DFT results

1. adlayer of NiCp on Ni/Si-terminated NiSi(010) (axes b < a < c), lateral cell area: 1.16 nm²: r2SCAN+rVV10//rev-vdW-DF2 (remark: not checked against measurements; a forced packing, past saturation) mean formation energy per adsorbate at 4.3 per nm², against Ni(s), CH₄(g) and H₂(g) 5.80 eV
2. adsorbed layer of H atoms on Si-terminated tetragonal WSi₂(112), lateral cell area: 1.24 nm²: RPBE//rev-vdW-DF2 (remark: not checked against measurements) average formation energy per adsorbate with respect to H₂ gas, 16.9 adsorbates/nm² -0.06 eV
3. cyclopentadienyl (Cp) adlayer on Ir(211), lateral cell area: 1.09 nm²: RPBE//rev-vdW-DF2 (remark: not checked against measurements) mean formation energy per adsorbate at 0.9 per nm², against CH₄(g) and H₂(g) 4.91 eV, mean formation energy per adsorbate at 1.8 per nm², against CH₄(g) and H₂(g) 5.05 eV, mean formation energy per adsorbate at 2.7 per nm², against CH₄(g) and H₂(g) 5.38 eV, mean formation energy per adsorbate at 3.7 per nm², against CH₄(g) and H₂(g) 6.24 eV
4. layer of Br adatoms on the Si-terminated (101̄1) surface of hexagonal MoSi₂, lateral cell area: 1.07 nm²: rev-vdW-DF2 (remark: not checked against measurements) average formation energy per adsorbate with respect to Br₂ gas, 0.9 adsorbates/nm² -1.89 eV, average formation energy per adsorbate with respect to Br₂ gas, 2.8 adsorbates/nm² -1.74 eV, average formation energy per adsorbate with respect to Br₂ gas, 3.7 adsorbates/nm² -1.70 eV
5. an adlayer of CHC on Rh(211), 1.07 nm² cell: rev-vdW-DF2 mean formation energy per adsorbate at 7.5 per nm², against CH₄(g) and H₂(g) 2.34 eV
6. CH* on Si/Ti-terminated Ti₅Si₃(0001), lateral cell area: 1.44 nm²: RPBE//rev-vdW-DF2 (remark: not checked against measurements; its magnetic state may differ from rev-vdW-DF2's; the program warned about an electronic state) mean formation energy per adsorbate at 2.8 per nm², against CH₄(g) and H₂(g) 0.98 eV, mean formation energy per adsorbate at 4.2 per nm², against CH₄(g) and H₂(g) 1.18 eV, mean formation energy per adsorbate at 6.3 per nm², against CH₄(g) and H₂(g) 1.37 eV, mean formation energy per adsorbate at 8.3 per nm², against CH₄(g) and H₂(g) 1.55 eV
7. CH₃C/CoSi₂(111) adlayer system with Si termination, lateral cell area: 1.12 nm²: RPBE//rev-vdW-DF2 (remark: not checked against measurements; the surface itself rearranges) mean formation energy per adsorbate at 3.6 per nm², against CH₄(g) and H₂(g) 2.93 eV, mean formation energy per adsorbate at 5.4 per nm², against CH₄(g) and H₂(g) 2.99 eV, mean formation energy per adsorbate at 6.3 per nm², against CH₄(g) and H₂(g) 3.03 eV, mean formation energy per adsorbate at 7.2 per nm², against CH₄(g) and H₂(g) 3.07 eV, mean formation energy per adsorbate at 8.1 per nm², against CH₄(g) and H₂(g) 3.12 eV
8. an adlayer of CH3O on N-terminated ε-TaN(10-11), 1.12 nm² cell: r2SCAN+rVV10//rev-vdW-DF2 (remark: not checked against measurements; the surface itself rearranges; a forced packing, past saturation) average formation energy per adsorbate at a coverage of 11.6 nm⁻², relative to gas-phase CH₄, H₂O and H₂ -0.02 eV, average formation energy per adsorbate at a coverage of 12.5 nm⁻², relative to gas-phase CH₄, H₂O and H₂ 0.23 eV